Calculated properties

| Formula | Symmetry | Case | Functional | Electron effective mass [electron masses] |
|---|---|---|---|---|
| trigonal HfSi3C4 | P3m1, No. 156 | P = 6 GPa | mBJ | 0.53 |